When Sr<sub>4</sub>CaTe<sub>5</sub> (I4/mmm, #139) is calculated with mTASK, the calculated lowest direct bandgap is 3.474 eV.

When Ag<sub>2</sub>HgGeSe<sub>4</sub> (I-42m, #121) is calculated with HSE12, the calculated lowest direct bandgap is 0.852 eV and the directionally averaged hole effective mass (harmonic mean) is 0.219 m₀.

When Sc<sub>4</sub>GeO<sub>8</sub> (C2/m, #12) (on the lattice of Ga4GeO8) is calculated with DFT-HSE06, the calculated lowest direct bandgap is 5.546 eV.

When YGaF<sub>6</sub> (Fm-3m, #225) is calculated with DFT-HSE06, the calculated lowest direct bandgap is 8.965 eV.

When BaAg<sub>2</sub>TiF<sub>8</sub> (P2/m, #10) (at 2 GPa) is calculated with optB88-vdW, the calculated lowest direct bandgap is 1.868 eV.

When Hf<sub>2</sub>Rh<sub>2</sub>AsP (P-4m2, #115) is calculated with DFT-HSE06, the calculated lowest direct bandgap is 1.285 eV.

When cubic CsYbCl<sub>3</sub> (+0.8% uniaxial strain along [110]) is calculated with r2SCANh, the calculated lowest direct bandgap is 2.286 eV.

We ran HISS+SOC on Ga<sub>8</sub>PAs<sub>3</sub>Sb<sub>4</sub> (R3m, #160) (remark: doubtful: the gap is so narrow that the bands may be crossed or inverted) and found that its calculated lowest direct bandgap is 0.038 eV.

When Ba<sub>3</sub>Sc<sub>2</sub>O<sub>6</sub> (I4/mmm, #139) is calculated with evGW@r2SCAN, the calculated lowest direct bandgap is 3.655 eV.

When Cu<sub>2</sub>CdSnSTe<sub>3</sub> (Cm, #8) (at 1.5 GPa) is calculated with r2SCAN+SOC (remark: doubtful: the gap is so narrow that the bands may be crossed or inverted), the calculated lowest direct bandgap is 0.175 eV.

When SnSi<sub>3</sub> (P3m1, #156) (-3% uniaxial strain along [0001]) is calculated with r2SCANh (remark: doubtful), the calculated lowest direct bandgap is 0.605 eV.

When InAl3P2Sb2 (R3m) (+1.5% biaxial strain in the (0001) plane) is calculated with DFT-HSE06, the calculated lowest direct bandgap is 1.106 eV, the elastic strain energy is 5.017 meV/atom and the ⟨σ<sub>∥</sub>⟩ (tension positive) is 2.015 GPa.

When SBr (Aea2, #41) (at 6 GPa) is calculated with HSE06+D3, the calculated lowest direct bandgap is 2.966 eV.

When In7NP6 (I-4m2) is calculated with DD-r2SCANH, the calculated lowest direct bandgap is 1.002 eV.

We ran DFT-HSE06 on Cu3TaSe4 (P-43m) (on the lattice of Cu3AsSe4) and found that its calculated lowest direct bandgap is 1.766 eV.

When ScSnSbTe<sub>4</sub> (R3m, #160) is calculated with HSEsol, the calculated lowest direct bandgap is 0.690 eV.